| formula | system | theory | remark | energy of the initial state relative to the neutral dangling bond alone, H2 in the gas and a hole at the valence edge of 4H-SiC [eV] |
|---|---|---|---|---|
| dangling bond of C3≡Si• type near the SiO2 interface with both polar faces of 4H-SiC (model 3) | 0.6 Å into the 4H-SiC from interface 1, the Si face, (0001), of 4H-SiC against SiO2, total charge +1, reaction: Si-H + H on an anion → bare Si + H2 | HSE06 hybrid DFT | one path at one site in one model; the reactants have a lower arrangement; this method missed its lab check | -2.00 |